Calculated properties

Within DD-RSH-CAM, a C substitutional on O (CO) in alpha-MgSO4 (site 8f at 0 0.25 0.06) is found to have a transition level above valence band (-1/-2) of 7.12 eV and a transition level below conduction band (-1/-2) of 3.58 eV.

Within HSE06, Br on Se's site in CuAuSe4 (P21/m) (site 2e at 0.65 0.25 0.07) (remark: further charges may be stable) is found to have a transition level above valence band (+1/0) of 0.47 eV and a transition level below conduction band (+1/0) of 0.02 eV.

Li on Sr's site in SrTiO3 (R-3c) was studied in r2SCAN with HSE06 band edges (remark: By its imaginary polar vibration the perfect crystal would distort at 0 K, and these numbers are for the undistorted form), where its transition level above valence band (+1/-1) equals 0.53 eV and its transition level below conduction band (+1/-1) equals 2.87 eV.

A Ca-on-Zr antisite defect (CaZr) in orthorhombic CaZrO3 was studied in DD-RSH-CAM (remark: further charges may be stable), where its transition level above valence band (-1/-2) equals 2.08 eV and its transition level below conduction band (-1/-2) equals 4.94 eV.

A native Ag interstitial (Ag(i)) in chalcopyrite AgGaSe2 (I-42d, tetragonal) was studied in HSE06, where its transition level above valence band (+1/0) equals 1.39 eV and its transition level below conduction band (+1/0) equals 0.01 eV.

A Se monovacancy (VSe) in monoclinic Cu2MgSiSeS3 (Cm, monoclinic) was studied in HSE06, where its transition level above valence band (+2/0) equals 0.48 eV, its transition level below conduction band (+2/0) equals 2.20 eV, its transition level above valence band (0/-1) equals 2.07 eV, its transition level below conduction band (0/-1) equals 0.62 eV, its transition level above valence band (-1/-2) equals 2.45 eV and its transition level below conduction band (-1/-2) equals 0.24 eV.

Interstitial Ge in GeSiS4 (I-4) was studied in r2SCAN with HSE06 band edges (remark: further charges may be stable), where its transition level above valence band (+2/0) equals 1.95 eV, its transition level below conduction band (+2/0) equals 1.63 eV, its transition level above valence band (0/-2) equals 2.79 eV and its transition level below conduction band (0/-2) equals 0.79 eV.

A Cl substitutional on S (ClS) in rhombohedral P2TeS6 (R3, rhombohedral) (site 9b at -0.01 0.31 0.97) was studied in DD-RSH-CAM, where its transition level above valence band (+1/0) equals 1.26 eV, its transition level below conduction band (+1/0) equals 0.95 eV, its transition level above valence band (0/-1) equals 1.44 eV and its transition level below conduction band (0/-1) equals 0.77 eV.